DFT results

## P on Si's site with added H near the interface of HfO2 on Si(001), 0.4 Å into the Si from interface 1, the upper (001) face of Si against HfO2
HSE06 results
remark: one site in one model; includes a wider rearrangement of the stack; not checked against measurements
binding energy (positive if bound) relative to a free H atom (Fermi level at mid-gap of Si): 1.79 eV
binding energy (positive if bound) relative to a free H atom (Fermi level at the CBM of Si): 2.93 eV

## C substituting for O together with added H near the amorphous SiO2/amorphous InGaZnO4 interface (structural model 2), 6.6 Å deep in a-InGaZnO4, measured from interface 1
HSE06 results
remark: one site in one model; includes a wider rearrangement of the stack; not checked against measurements
binding energy (positive if bound) relative to a free H atom (charge +2 before and after): 2.29 eV
binding energy (positive if bound) relative to a free H atom (charge +1 before and after): 2.95 eV

## P on C's site with added H near the SiO2/4H-SiC(11-20) interface, d = 2.1 Å into 4H-SiC from interface 1
HSE06 results
remark: one site in one model; includes a wider rearrangement of the stack; not checked against measurements
binding energy (positive if bound) relative to a free H atom (Fermi level at the VBM of 4H-SiC): 3.16 eV

## oxygen vacancy with incorporated hydrogen near the interface between amorphous La2O3 and the amorphous SiO2 beneath it, 2.4 Å deep in a-La2O3, measured from interface 1
r2SCAN results
remark: one site in one model; a lower electronic state wasn't relaxed; includes a wider rearrangement of the stack; not checked against measurements
binding energy (positive if bound) relative to a free H atom (Fermi level at the CBM of amorphous La2O3): 3.54 eV